| Crystal | Space group | Method | Remark | Hole mass (harmonic mean over directions) [m_e] |
|---|---|---|---|---|
| ordered Cd₀.₂₅Zn₀.₇₅S₀.₇₅Te₀.₂₅ | Cm | mTASK | doubtful | 0.481 |